First-principles data

1. boron nitride (No. 216), Mn_{B}, charge +2, spin 1, about Td symmetry, nucleus: B with 4 N at 1.55 to 1.56 Å, 5.13 Å from the atom with the most spin, mean of 12 alike: r2SCAN on HSE06 geometries (remark: in a test radical the isotropic part was over 25% off the all-electron value) isotropic ¹¹B hyperfine coupling constant 0.37 MHz, ¹¹B anisotropic hyperfine constant b (A∥ = a + 2b) 0.14 MHz